Calculations on the (100) surface of tetragonal Cs₂AgCuBr₆ (I4/mmm) (7.4-Å-thick slab) with HSE yield an electron affinity of 5.53 eV.
Calculations on vanadium at the U position in tetragonal potassium monouranate (I4/mmm) (doped with 11.1% vanadium) with r²SCAN yield a theoretical max. energy gap near E_F of 1.961 eV and a theoretical ε(lowest unoccupied) − ε(highest occupied) of 0.053 eV.
With HSE, we obtain for HfZrCTe (P63mc) a DOS near E_F (about ±0.4 eV) of 0.213 states/eV per atom.
With r²SCAN, we obtain for the neutral O vacancy (next to 1 Nb and 1 Ti) in trigonal K₃TiNb₂O₉ (P3̄m1) (30-atom host supercell, chemical potentials taken from the elemental phases) (remark: doubtful) an E_f of -0.47 eV.
With HSE, we obtain for the (11-20) surface of InGa2BAs4 (R3m) (9.8 Å film) an electron affinity of 3.99 eV.
Calculations on Ni at the Co position in tetragonal Hf₂Ir₂Co₂InAl (P4̄m2) (1 out of 8) with GGA-PBEsol yield a substitution energy of -0.13 eV.
With MACE-MPA-0+D3(BJ) (machine-learned potential), we obtain for rhombohedral PbZnTe₂ (R3m) a cell volume per atom of 33.3 Å³/atom.
Calculations on Ni at the Co position in monoclinic LaCoC₂ (Cc) (1 out of 8) with MACE-MPA-0 (machine-learned potential) yield a substitution energy of 0.04 eV.